DFT results

formula, space group, system, method, result, experiment
ordered Ga₀.₅Al₀.₅Sb, "R3m, no. 160", -, PBEsol, lattice constant a 4.344 Å; lattice constant c 21.27 Å; density 4.877 g/cm³; mean distance to the nearest neighbour 2.655 Å; shortest distance between two atoms 2.650 Å, -
CdTe, -, "P substitutional on Te, 1 out of 16", PBE, lattice constant a 6.545 Å; mean distance from the doped site to its 4 nearest neighbours 2.529 Å; change in volume per atom -2.231 %, -
TiSn3Se8, P-3m1, -, PBE+D3(BJ), lattice constant a 3.761 Å; lattice constant c 23.83 Å, -
CdHgZnSe₃, "Imm2, no. 44", -, PBEsol, lattice constant a 4.193 Å; lattice constant b 4.199 Å; lattice constant c 18.01 Å, -
TiN, -, "vanadium substitutional on Ti, 1 out of 16", PBEsol, lattice constant a 4.198 Å; mean distance from the doped site to its 6 nearest neighbours 2.093 Å; change in volume per atom -0.588 %, -
CdZn₃S₂Se₂, "Cmm2, no. 35", -, PBEsol, lattice constant a 7.907 Å; lattice constant b 7.952 Å; lattice constant c 5.606 Å, -
IrPtAu2, P-6m2, -, LDA, lattice constant a 2.744 Å; lattice constant c 9.487 Å; density 20.96 g/cm³; mean distance to the nearest neighbour 2.744 Å; shortest distance between two atoms 2.744 Å, -
Al, -, -, PBEsol, lattice constant a 4.017 Å; density 2.764 g/cm³; mean distance to the nearest neighbour 2.841 Å; mean distance from Al to its 12 nearest neighbours 2.841 Å, "a = 4.05 Å (face-centered cubic), density = 2.7 g/cm³ (cubic, 293 K)"
ordered GaSe₀.₇₅S₀.₂₅, "P3m1, no. 156", -, PBE+D3(BJ), lattice constant a 3.736 Å; lattice constant c 15.83 Å, -
rock-salt TaC, -, -, PBE, lattice constant a 4.474 Å; density 14.31 g/cm³; mean distance to the nearest neighbour 2.237 Å; shortest distance between two atoms 2.237 Å, "a = 4.455 Å (face-centred cubic), density = 14.5 g/cm³ (cubic, 293 K)"
BaSrTa₂O₆, "P4/mmm, no. 123", -, r2SCAN, lattice constant a 4.058 Å; lattice constant c 8.136 Å, -
NiSO, "R3m, no. 160", -, rev-vdW-DF2, lattice constant a 3.071 Å; density 4.463 g/cm³; mean distance to the nearest neighbour 2.053 Å; mean spacing of the layers 4.864 Å, -
PtNi₂, "I4/mmm, no. 139", -, LDA, lattice constant a 2.634 Å; lattice constant c 10.19 Å; density 14.68 g/cm³; mean distance to the nearest neighbour 2.463 Å; shortest distance between two atoms 2.403 Å, -
WTeS, "C2/m, no. 12", "In substitutional on W (site 2 of 2), In doping level: 25%", PBE+D3(BJ), lattice constant a 27.27 Å; lattice constant b 3.350 Å; lattice constant c 5.877 Å; mean distance from the doped site to its 3 nearest neighbours 2.487 Å; change in volume per atom 6.222 %, -
GaAlNP, "R3m, no. 160", "Ge substitutional on Al, 1 out of 7", PBE, lattice constant a 3.568 Å; lattice constant c 17.53 Å; mean distance from the doped site to its nearest neighbour 1.933 Å; change in volume per atom 1.029 %, -
KAgBr2, P-3m1, -, r2SCAN, lattice constant a 4.292 Å; lattice constant c 7.354 Å; density 4.342 g/cm³; mean distance to the nearest neighbour 3.013 Å; shortest distance between two atoms 2.932 Å, -
SrB₄S₇, "Pmn2₁, no. 31", -, PBEsol, lattice constant a 13.06 Å; lattice constant b 5.457 Å; lattice constant c 5.261 Å, -
TiAl₃, "C2/m, no. 12", -, r2SCAN, lattice constant a 9.542 Å; lattice constant b 2.850 Å; lattice constant c 9.605 Å, -
zinc-blende HfC, F-43m, -, PBEsol, lattice constant a 4.994 Å, -
Zn₂SnGeO₆, "R3, no. 146", "Sb substitutional on Ge, 1 out of 4", PBE, lattice constant a 5.263 Å; lattice constant c 13.96 Å; mean distance from the doped site to its 6 nearest neighbours 2.033 Å; change in volume per atom 3.347 %, -
HfSnS₄, "Imma, no. 74", -, PBEsol, lattice constant a 7.212 Å; lattice constant b 7.293 Å; lattice constant c 10.41 Å; density 5.160 g/cm³; mean distance to the nearest neighbour 2.543 Å; shortest distance between two atoms 2.532 Å, -
Ti5C2N3, C2/m, "B substituting for N (site 1 of 2), 16.7% B", r2SCAN, lattice constant a 10.06 Å; lattice constant b 3.036 Å; lattice constant c 7.440 Å; mean distance from the doped site to its 6 nearest neighbours 2.169 Å; change in volume per atom 1.761 %, -
ordered Ge₁.₅Si₁.₅N₄, "R3, no. 146", -, PBEsol, lattice constant a 9.377 Å; lattice constant c 5.758 Å, -
TaNbS₂Se₂, "P6̄m2, no. 187", "Sc substitutional on Nb, 1 out of 4", PBE+D3(BJ), lattice constant a 3.392 Å; lattice constant c 12.24 Å; mean distance from the doped site to its 6 nearest neighbours 2.555 Å; change in volume per atom 1.526 %, -